{"compound": "CsKNb2O6", "space_group": "P4/mmm", "method": "PBEsol", "remark": "doubtful", "hole effective mass m_h* harmonically averaged over directions [m_0]": 0.960}
{"compound": "InGa3Se3S", "space_group": "P3m1", "system": "-2% biaxial strain in the (0001) plane", "method": "optB88-vdW", "hole effective mass m_h* harmonically averaged over directions [m_0]": 0.290}
{"compound": "CsLiH2O2", "space_group": "Pm", "method": "PBEsol", "hole effective mass m_h* harmonically averaged over directions [m_0]": 1.447}
{"compound": "In2Al2S5O", "space_group": "C2", "system": "-1% uniaxial strain along [100]", "method": "PBE", "hole effective mass m_h* harmonically averaged over directions [m_0]": 0.522}
{"compound": "ZnHgBr4", "system": "2D sheet, +2.4% biaxial strain in its plane", "method": "PBEsol", "hole effective mass m_h* harmonically averaged over directions [m_0]": 0.863, "energy difference ΔE with respect to the unstrained lattice [meV atom⁻¹]": 6.005, "average in-plane stress σ_2D (+ tensile, − compressive) [N/m]": 0.977}
{"compound": "GeBi3SbTe7", "space_group": "P3m1", "system": "+2.4% uniaxial strain along [11-20], other dimensions held", "method": "LDA", "remark": "doubtful: the gap is so narrow that the bands may be inverted", "hole effective mass m_h* harmonically averaged over directions [m_0]": 0.071}
{"compound": "Ba2ScNbO6", "space_group": "Pmm2", "system": "+2.4% biaxial strain in the (010) plane, other dimensions held", "method": "PBEsol", "remark": "doubtful", "hole effective mass m_h* harmonically averaged over directions [m_0]": 1.639}
{"compound": "YGaN2", "space_group": "Cm", "method": "PBEsol", "hole effective mass m_h* harmonically averaged over directions [m_0]": 0.657}
{"compound": "Ba2ZrTiO6", "space_group": "P4mm", "system": "-3.6% biaxial strain in the (001) plane", "method": "PBEsol+U", "remark": "doubtful", "hole effective mass m_h* harmonically averaged over directions [m_0]": 1.512}
{"compound": "LiCa4GaAs4", "space_group": "Cm", "method": "revPBE", "hole effective mass m_h* harmonically averaged over directions [m_0]": 0.294}
{"compound": "Rb2InScSe4", "space_group": "I-42m", "method": "PBEsol", "hole effective mass m_h* harmonically averaged over directions [m_0]": 1.566, "G_H [GPa]": 12.41, "E_VRH [GPa]": 31.48, "elastic constant C11 [GPa]": 40.66, "elastic constant C12 [GPa]": 8.69}
{"compound": "GeCdZn4O6", "space_group": "R3", "method": "LDA", "hole effective mass m_h* harmonically averaged over directions [m_0]": 0.951}
{"compound": "NaAgLi2H8N4", "space_group": "C2", "system": "+2.4% uniaxial strain along [001]", "method": "PBEsol", "remark": "doubtful", "hole effective mass m_h* harmonically averaged over directions [m_0]": 1.701}
{"compound": "YGaAl4N6", "space_group": "Cm", "system": "-0.5% biaxial strain in the (001) plane", "method": "PBE", "remark": "doubtful", "hole effective mass m_h* harmonically averaged over directions [m_0]": 3.140}
{"compound": "Mo2SSe3", "space_group": "Imm2", "system": "+1% biaxial strain in the (010) plane", "method": "rev-vdW-DF2", "hole effective mass m_h* harmonically averaged over directions [m_0]": 0.871, "energy difference ΔE with respect to the unstrained lattice [meV atom⁻¹]": 2.548, "average in-plane normal stress (+ tensile, − compressive) [GPa]": 2.173}
{"compound": "hafnium(IV) nitride", "space_group": "I-43d", "method": "r2SCAN+rVV10", "hole effective mass m_h* harmonically averaged over directions [m_0]": 1.263}
{"compound": "monoclinic indium germanate", "system": "at 5 GPa", "method": "PBE", "hole effective mass m_h* harmonically averaged over directions [m_0]": 1.178}
{"compound": "Al2GeSiO7", "space_group": "Cm", "method": "revPBE", "remark": "doubtful", "hole effective mass m_h* harmonically averaged over directions [m_0]": 1.905}
{"compound": "Zn5Se2Te3", "space_group": "R3m", "system": "-2% biaxial strain in the (10-10) plane", "method": "PBE", "hole effective mass m_h* harmonically averaged over directions [m_0]": 0.203, "energy difference ΔE with respect to the unstrained lattice [meV atom⁻¹]": 6.649, "average in-plane normal stress (+ tensile, − compressive) [GPa]": -1.887}
{"compound": "W2MoO9", "space_group": "Cmmm", "system": "-2% uniaxial strain along [100]", "method": "PBE", "remark": "doubtful: the gap is so narrow that the bands may be inverted", "hole effective mass m_h* harmonically averaged over directions [m_0]": 1.898}
{"compound": "Sn4GeSe10", "space_group": "P-3m1", "method": "r2SCAN+rVV10", "remark": "doubtful: the gap is so narrow that the bands may be inverted", "hole effective mass m_h* harmonically averaged over directions [m_0]": 0.902}
{"compound": "iron trigallide", "space_group": "P42/mnm", "system": "+2.4% biaxial strain in the (001) plane, other dimensions held", "method": "LAK", "hole effective mass m_h* harmonically averaged over directions [m_0]": 1.584}
{"compound": "GeSnO2", "space_group": "P4mm", "system": "on the lattice of CdSnO2", "method": "LDA+U", "hole effective mass m_h* harmonically averaged over directions [m_0]": 1.126}
{"compound": "Mo4SeTe7", "space_group": "Pm", "system": "-2.4% biaxial strain in the (001) plane", "method": "SCAN", "remark": "doubtful", "hole effective mass m_h* harmonically averaged over directions [m_0]": 0.770}
{"compound": "WSSe", "system": "2D sheet", "method": "r2SCAN", "remark": "doubtful", "hole effective mass m_h* harmonically averaged over directions [m_0]": 0.434}
{"compound": "Ge2SSe", "system": "2D sheet", "method": "WC", "hole effective mass m_h* harmonically averaged over directions [m_0]": 0.165}
{"compound": "oldhamite (calcium sulfide)", "method": "PBEsol", "hole effective mass m_h* harmonically averaged over directions [m_0]": 0.487}
{"compound": "MgCd2Zn3O6", "space_group": "P3m1", "system": "+1% biaxial strain in the (0001) plane", "method": "PBE", "hole effective mass m_h* harmonically averaged over directions [m_0]": 0.538}
{"compound": "Zr2GeSiO8", "space_group": "I-4", "method": "r2SCAN", "remark": "doubtful", "hole effective mass m_h* harmonically averaged over directions [m_0]": 1.545}
{"compound": "YScInN3", "space_group": "P3m1", "method": "r2SCAN", "remark": "doubtful", "hole effective mass m_h* harmonically averaged over directions [m_0]": 0.437}
{"compound": "WMo3S3Se5", "space_group": "P3m1", "system": "-3.6% biaxial strain in the (0001) plane", "method": "LDA", "remark": "doubtful: the gap is so narrow that the bands may be inverted", "hole effective mass m_h* harmonically averaged over directions [m_0]": 1.732}
{"compound": "MgZnCl4", "space_group": "P-4m2", "system": "-1% uniaxial strain along [110]", "method": "r2SCAN+D3(BJ)", "remark": "doubtful", "hole effective mass m_h* harmonically averaged over directions [m_0]": 1.971}